Calculated properties

Calculations on gaseous SnMe3(NMe2) (name: (dimethylamido)trimethyltin) with G0W0@ωB97X-D3(BJ)//ωB97X-D3(BJ) (remark: not checked against measurements) yield an IE of occupied level 8, numbered from the top with degenerate levels merged of 14.5 eV, an IE of occupied level 9, numbered from the top with degenerate levels merged of 14.8 eV, an IE of occupied level 10, numbered from the top with degenerate levels merged of 15.1 eV, an IE of occupied level 11, numbered from the top with degenerate levels merged of 16.1 eV, an IE of occupied level 12, numbered from the top with degenerate levels merged of 19.7 eV and an IE of occupied level 13, numbered from the top with degenerate levels merged of 21.9 eV.